At the ωB97M-V/SMD//B3LYP-D4 level, the aqueous oxidation of the Si-Si bond of Si(GeH3)2(OH)-SiH3 (a cluster model of SiGe) by HO2⁻ (with 3 extra water molecules treated explicitly, 1 mol L⁻¹ etchant, oxidation via a multistep mechanism) (remark: this method missed its lab check) shows an electronic energy of the reactant complex relative to the separated reactants of -73.8 kJ/mol, an electronic energy of the first transition state relative to the separated reactants (Si-O forms) of -45.6 kJ/mol, an electronic energy of the intermediate relative to the separated reactants (adduct) of -67.7 kJ/mol, an electronic energy of the second transition state relative to the separated reactants (Si-O forms, Si-Si breaks, O-O breaks and 2 H transfers) of -32.5 kJ/mol and an electronic energy of the product complex relative to the separated reactants of -595.0 kJ/mol.
According to r²SCAN, wurtzite GaN with Zn on 4.17% of the cation sites and Hf on 4.17% of the cation sites (stress-free, one quasi-random Ga44Zn2Hf2N48 cell) (remark: not checked against measurements) has a longitudinal sound speed along c at open circuit of 7.71 km/s.
According to HSE06 + transition-state theory with a kT/h prefactor, V_O near the interface of m-HfO2 (001) over amorphous SiO2 (0.6 Å into the amorphous SiO2 from interface 1, total charge 0, reaction: the O vacancy + H2 → 2 H on its cations) (remark: one path at one site in one model; a lower spin state wasn't relaxed; not checked against measurements) has a log10 of the zero-point-corrected forward rate per second (at 125 °C) of 7.2, a log10 of the zero-point-corrected forward rate per second (at 400 °C) of 9.8, a log10 of the zero-point-corrected reverse rate per second (at 125 °C) of -11.1 and a log10 of the zero-point-corrected reverse rate per second (at 400 °C) of -1.1.
According to HSE06 on r²SCAN+rVV10 geometries, Ca/Si co-substituted wurtzite GaN with cation-site fractions of 8.33% Ca and 8.33% Si (zero stress, one Ga40Ca4Si4N48 SQS supercell, best unconstrained minimum-energy path found for switching 48 f.u.) has a calculated band gap (at the transition state) of 2.92 eV.
At the r²SCAN + Boltzmann transport with electron-phonon scattering level, Cr3Si-type Mo3Al (remark: this method missed its lab check on Hall coefficients for a constant mean free path; may not be converged) shows an ordinary weak-field Hall coefficient at 295 K (negative if electron-like) of 0.102 ×10⁻¹⁰ m³/C and a phonon-limited Hall mobility at 295 K of 0.48 cm²/(V s).
At the LAK ΔSCF on r²SCAN geometries level, an O atom (bonded to 1 Ta at 2.12 Å and 3 Hf at 2.17 to 2.22 Å; 2.0 Å into the amorphous HfO2 from the electrode's outer plane) in a stack of amorphous HfO2 sandwiched between TaN(001) electrodes (remark: atoms' shifts narrowly missed their lab check; one small model of the interface; the shift's zero is unsure by a few tenths of an eV) shows a core-level O 1s binding-energy shift (relative to the mean line 3 to 5.5 Å from the metal in the amorphous HfO2) of 0.17 eV.
According to scalar-relativistic MP2, an isolated pair of neutral Ge atoms (lowest electronic state found, head-on collision, by centre-of-mass energy) (remark: not checked against measurements) has a distance of closest approach (at 1 eV) of 1.711 Å, a distance of closest approach (at 3 eV) of 1.629 Å, a distance of closest approach (at 10 eV) of 1.463 Å, a distance of closest approach (at 30 eV) of 1.252 Å, a distance of closest approach (at 100 eV) of 1.003 Å and a distance of closest approach (at 300 eV) of 0.798 Å.
According to HSE, interstitial F in monoclinic HfO2 (P21/c) (net spin 1 μB at charge 0 and 0 μB at charge -1, in a metastable form at charge 0) (remark: from an extrapolated curve; such values missed their lab check) has a relaxation energy (charge 0, from the geometry of charge -1) of 1.39 eV and a Huang Rhys factor (charge 0, from the geometry of charge -1) of 42.
At the PBEsol + Landauer transport level, the Σ15 (5-12)[11-2] symmetric tilt grain boundary in rock-salt TiN (remark: the same calculation in r2SCAN missed its lab check on pure metals' clean boundaries) shows a specific resistance of 2.29 fΩ m², a mean electron reflection probability of 73.7 % and a Landauer conductance per area of 0.3215 ×10¹⁵ S/m².
According to r²SCAN+rVV10, the reaction GeCl4(g) → GeCl3* + Cl* (dissociative adsorption) at two bonded surface atoms (bare Ge and bare Ge) on otherwise hydrogen-terminated Ge(110) surface (in-plane supercell area 1.36 nm²) has a Ge-Ge distance at the transition state (a bond that the reaction forms) of 3.36 Å, a Cl-Ge distance at the transition state (a bond that the reaction forms) of 2.61 Å, a Ge-Cl distance at the transition state (a bond that the reaction breaks) of 2.26 Å and a lower bound on the transition state's imaginary frequency of 97 cm-1.
At the PBE0-D3(BJ) on r²SCAN+rVV10 geometries level, one H2 molecule in amorphous phase of Ta2O5 (most stable location in one simulation box, center-to-nearest-atom distance in undisturbed glass: 2.59 Å, shortest contact: H···O 2.36 Å) (remark: not checked against measurements; a learned potential made the glass) shows a solution energy (from the free gas, negative if bound) of -0.11 eV.
At the HSE06 on r²SCAN geometries level, a Zn atom (bonded to 5 O at 2.04 to 2.22 Å) in amorphous InGaZnO_x (In/Ga/Zn molar ratio 3/1/2) (undefected host, quenched structure no. 6) (remark: such values missed their lab check; a learned potential made the glass) shows a quadrupole coupling C_Q of ⁶⁷Zn of -6.9 MHz.
According to harmonic transition-state theory on optB88-vdW//rev-vdW-DF2, the elementary step CHCH(O)CHCHC* + * → CCHCHCHO* + CH* on W(110) (remark: the same calculation in rev-vdW-DF2 missed its lab check on barriers) has a log10 of the forward rate constant in s⁻¹ (200 °C) of 9.6, a log10 of the forward rate constant in s⁻¹ (300 °C) of 10.3, a log10 of the forward rate constant in s⁻¹ (400 °C) of 10.7 and a log10 of the backward rate constant in s⁻¹ (300 °C, per site at unit coverages) of 0.1.
According to HSE06 on r²SCAN+rVV10 geometries, wurtzite Ga0.75Sc0.25N doped with 8.33% Y on the cation sites (stress-free, Ga32Sc12Y4N48 SQS supercell, one configuration) (remark: this method missed its lab check) has a calculated band gap (counting any defect levels) of 3.49 eV.
At the optB88-vdW//rev-vdW-DF2 level, the reaction Mo((CH3)3CN)2(N(CH3)2)* → Mo((CH3)3CN)(N(CH3)2)* + (CH3)3CN* on Si-terminated tetragonal MoSi2(112) (remark: this method puts whole depositions too far uphill) shows a reaction energy (each species adsorbed separately) of -0.88 eV.
At the r²SCAN level, Be/Sn co-substituted wurtzite AlN with cation-site fractions of 4.17% Be and 4.17% Sn (stress-free, Al44Be2Sn2N48 SQS supercell, one configuration) (remark: the same calculation in r2SCAN+rVV10 missed its lab check) shows an optical permittivity perpendicular to c of 4.30 and an optical permittivity along c of 4.51.
According to HSE06 on r²SCAN geometries, AlAs (#216) (tensile loading in the [111] direction, uniaxial stress state) (remark: the same calculation in r2SCAN missed its lab check) has an ideal tensile strength (estimated at r2SCAN's peak strain) of 15.1 GPa.
At the (RPA+rSE)@PBEsol//r²SCAN+rVV10 level, the reaction HF(g) → HF(surface, split or whole) on pristine AlN(10-10) after adsorption of 9.7 HF/nm² (0.93 nm² slab cell) (remark: not checked against measurements; a rebuilt layer, which a real surface needn't reach) shows a mean reaction energy (from zero up to this coverage) of -2.73 eV.
At the r²SCAN level, an O atom (neighbours Ga at 1.85 Å (which has 2 O), Ga at 1.88 Å (5 O), Ga at 1.93 Å (5 O); 3.0 Å from the defect) at an O vacancy holding one H (charge 0; as H on metal; the missing O was bonded to 3 Ga; nearest metals Ga at 1.8 Å, Ga at 2.1 Å, Ga at 2.3 Å, Ga at 3.2 Å and Ga at 3.3 Å) in amorphous In-Ga-O with In:Ga = 1:5 (remark: not checked against measurements; a learned potential made the glass; it may ionize in a larger cell; this form is never the stable one in HSE06) shows an isotropic ¹⁷O hyperfine coupling of -71.0 MHz, a principal ¹⁷O hyperfine value (smallest in size) of -60.3 MHz, a principal ¹⁷O hyperfine value (middle in size) of -60.8 MHz and a principal ¹⁷O hyperfine value (largest in size) of -91.9 MHz.
According to HSE06 (partly with r²SCAN force constants) + T-matrix and Boltzmann transport, an iron interstitial defect (Fe(i)) in zincblende GeSi (1×10²⁰ neutral defects per cm³, each with 2 unpaired electrons, host modeled as ordered) (remark: the same calculation in r2SCAN missed its lab check; leaves out scattering by the defect's spin or reorientation; from a small supercell, whose images affect the defect strongly; the real, disordered material conducts heat much less well) has a reduction of the lattice thermal conductivity at 300 K of 44 % and an added thermal resistivity at 300 K of 5.9 m K/kW.
According to transition-state theory on ωB97M-V//r²SCAN+rVV10, the reaction O-H* + SiMe3Cl → O-SiMe2Cl* + CH4 (first ligand exchange) on α-cristobalite SiO2(101) surface with a single-silanol density of 4.9 nm⁻² (in-plane supercell area 1.63 nm²) (remark: r2SCAN+rVV10 missed its lab check on barriers; a lower path may exist; other bonds change too) has a log10 of the rate constant of crossing the barrier in s⁻¹ (from the adsorbed state, 300 °C) of -4.9 and a log10 of the rate constant of crossing the barrier in s⁻¹ (from the adsorbed state, 400 °C) of -2.4.
At the CCSD(T)//ωB97X-D3(BJ) level, the gas-phase DEA pathway of CF3CH2OH with CF3⁻ as the ionic fragment and CH2OH as the neutral fragment (parent molecule: 2,2,2-trifluoroethanol) (remark: not checked against measurements) shows a thermochemical threshold energy at 0 K of 2.35 eV.
According to a mean-field microkinetic model on optB88-vdW//rev-vdW-DF2 (worse than guessing on published processes), thermal ALD of rhodium films on Rh(111) from RhH(PF3)4, with (CH3)3CNH2 as the second reactant (doses: 10 Pa for 2 s then 100 Pa for 10 s, with 5 s purges) (remark: this model missed its lab check; no growth of Rh, with solid C favoured; that may be false, as this functional puts deposition too far uphill) has a net Rh growth per cycle (100 °C) of 0.00 atoms/nm².
At the LDA level, GaN, layered hexagonal, buckling suppressed by constraint, cation-site dopants Zn (16.7%) and Nb (8.33%) (stress-free, Ga36Zn8Nb4N48 SQS supercell, one configuration) (remark: not checked against measurements) shows an energy relative to the wurtzite phase of 357.4 meV per formula unit.